Simulation summary

With MACE-MPA-0 (machine-learned potential), we obtain for As6 Mo2 Nb1 Ta1 in Cm a mean atomic volume of 18 Å^3/atom. Calculations on Pt2 Si4 Ti1 W1 in P2/m with PBEsol yield a mean atomic volume of 15 Å^3/atom. With PET-OMat-S (machine-learned potential), we obtain for F4 O1 V2 in C2/c a mean atomic volume of 13 Å^3/atom. With HSE06+D3, we obtain for S4 Sb6 Te5 in C2/m a mean atomic volume of 29 Å^3/atom.